Computed values

- O2 interstitial in melt-quenched amorphous InGaZnO4 (quench rate: 270 K/ps), at a site beside a void where it rests at charge 0 as a triplet O2 molecule, with O bonded to In at 2.57 Å, and O bonded to no metal: HISS (remark: a learned potential made the glass; not checked against measurements, and a related check on crystals missed; one site in one model) effective U of the defect 0.64 eV